Formula, Symmetry, Theory, Remark, Result
Ca3Mg2Sn4, C2/m, DFT (r2SCAN), -, Bader partial charge averaged over Ca sites 1.38 e; Bader partial charge averaged over Mg sites 1.44 e; Bader partial charge averaged over Sn sites -1.75 e
TaVC2, R-3m, DFT (r2SCAN), -, "normalized volume derivative of the magnetic moment, (V/M)(dM/dV) 8.45; bulk modulus under hydrostatic loading 288 GPa"
In₅Bi₃S₁₂, C2/m, DFT (r2SCAN), -, elastic stiffness C11 60.9 GPa; elastic stiffness C12 24.5 GPa; elastic stiffness C13 29.3 GPa; elastic stiffness C22 107 GPa; elastic stiffness C23 34.7 GPa; elastic stiffness C33 82.0 GPa
Zr₂HfSc₆, C2/m, DFT (r2SCAN), "metallic, and in good metals electrons carry most of the heat", Pugh ratio (K/G) 1.85; speed of sound (longitudinal) 4.88 km/s; S-wave velocity V_S 2.74 km/s; Debye-averaged speed of sound 3.04 km/s; characteristic Debye temperature Θ 314 K; minimum lattice thermal conductivity κ_min 0.69 W/m·K